DFT results

crystal & case & method & remark & result \\
\hline
the reaction CHCO* → CHC* + O* on Ir(100) & - & RPBE//rev-vdW-DF2 & - & intrinsic activation energy of the surface step, from the adsorbed reactant 1.78 eV \\
CH3CHCH2N(CH3)CH3* → CH3CHCHN(CH3)CH3* + H* on Al/Cu-terminated θ-CuAl2(101) & - & r2SCAN+rVV10//rev-vdW-DF2 & the same calculation in rev-vdW-DF2 missed its lab check & intrinsic activation energy of the surface step, from the adsorbed reactant 1.06 eV \\
surface step AlH3(N(CH3)3)* → N(CH3)3* + AlH3* on Br-precovered Mo(110) (5.3 Br per nm²) & slab cell with a surface area of 1.12 nm² & RPBE//rev-vdW-DF2 & the layer rearranges into a higher form than its reference, and a lower one may exist; it may split as it lands; only an estimate, as no saddle converged & intrinsic activation energy of the surface step, from the adsorbed reactant 1.28 eV \\
the reaction RhCl(CO)2* → Rh(CO)2* + Cl* on Si-terminated MnP-type RhSi(011) (axes b < a < c) precovered with 20.2 Rh per nm² & 1.58 nm² cell & r2SCAN+rVV10//rev-vdW-DF2 & the same calculation in rev-vdW-DF2 missed its lab check on clean surfaces' barriers; the surface itself rearranges; an adsorbed state may be short-lived; it may split as it lands & intrinsic activation energy of the surface step, from the adsorbed reactant 0.01 eV \\
dissociation of adsorbed Ti(CH3CH(CH3)O)4 into Ti(CH3CH(CH3)O)3* plus CH3CH(CH3)O* on C54-structured TiSi2(111), Si-terminated, preloaded with 4.4 I per square nanometre & slab cell with a surface area of 1.82 nm² & r2SCAN+rVV10//rev-vdW-DF2 & the same calculation in rev-vdW-DF2 missed its lab check on clean surfaces' barriers; the surface itself rearranges; the layer rearranges into a higher form than its reference, and a lower one may exist; only an estimate, as no saddle converged & intrinsic activation energy of the surface step, from the adsorbed reactant 0.90 eV \\
HfBr4(a) → HfBr3(a) + Br(a) on HfN(100)-Hf/N & - & RPBE//rev-vdW-DF2 & - & intrinsic activation energy of the surface step, from the adsorbed reactant 0.91 eV; transition-state level on the energy profile, with the gas-phase reactant as zero -1.70 eV \\
breakdown of Al(C2H5)2Cl already adsorbed on Al/Ru-terminated RuAl(110) into Al(C2H5)Cl* and C2H5* & - & r2SCAN+rVV10//rev-vdW-DF2 & the same calculation in rev-vdW-DF2 missed its lab check; the slab's lower magnetic state isn't used & intrinsic activation energy of the surface step, from the adsorbed reactant 0.25 eV; transition-state level on the energy profile, with the gas-phase reactant as zero -2.47 eV \\
the reaction Cu(Cp)* → Cu(cyclo[CCHCHCHCH])* + H* on Cu(111) & - & RPBE//rev-vdW-DF2 & - & intrinsic activation energy of the surface step, from the adsorbed reactant 2.14 eV \\
reaction Rh(acac)(cod)* → Rh(cyclo[CH2CH2CHCHCH2CHCHCH])(acac)* + H* on Rh(100) & acac: acetylacetonate, cod: 1,5-cyclooctadiene & rev-vdW-DF2 & this method missed its lab check & intrinsic activation energy of the surface step, from the adsorbed reactant 0.50 eV; transition-state level on the energy profile, with the gas-phase reactant as zero -2.76 eV \\
H2O* → OH* + H* step on the (0001) facet of Ru precovered with 2.9 TMM per nm² & 1.02 nm² cell, tmm: trimethylenemethane & optB88-vdW//rev-vdW-DF2 & the same calculation in rev-vdW-DF2 missed its lab check on clean surfaces' barriers & intrinsic activation energy of the surface step, from the adsorbed reactant 0.68 eV; E_a of the reverse step, with the products adsorbed apart as the reference 1.09 eV; transition-state level on the energy profile, with the gas-phase reactant as zero 0.45 eV \\
reaction Ni(Me-amd)* → Ni* + Me-amd* on Al-terminated Ni2Al3(10-11) & Me-amd: N,N'-dimethylacetamidinate & rev-vdW-DF2 & this method missed its lab check & intrinsic activation energy of the surface step, from the adsorbed reactant 0.57 eV \\
the reaction SiH2Cl2* → SiH2Cl* + Cl* on Si-terminated NbSi2(10-12) precovered with 7.8 CH3O per nm² & 1.53 nm² cell & RPBE//rev-vdW-DF2 & the surface itself rearranges; an adsorbed state may be short-lived; it may split as it lands; the layer rearranges into a higher form than its reference, and a lower one may exist; only an estimate, as no saddle converged; further bonds break past the saddle; the reactant is unbound in this method, so this means little & intrinsic activation energy of the surface step, from the adsorbed reactant 2.80 eV \\